[r2SCAN] TiNiCu in I4mm: formation energy = -0.31 eV/atom
[r²SCAN+rVV10 with HSE06 band edges] P3121 Te(10-10) on Pm-3m ScF3(100): valence band offset of Te with respect to ScF3 = 6.35 eV, conduction band offset of Te with respect to ScF3 = -2.03 eV
[r²SCAN+rVV10 with HSE06 band edges] F-43m CdTe(110) on R3m BaTiO3(11-20): valence band offset of CdTe with respect to BaTiO3 = 2.10 eV, conduction band offset of CdTe with respect to BaTiO3 = -0.276 eV
[HSE06 with r²SCAN's spin-orbit shift] bilayer with phosphorene on top of bismuth tellurobromide (remark: unreliable, as it has next to no gap): calculated energy gap of BiTeBr = 1.41 eV, calculated energy gap of phosphorene = 1.55 eV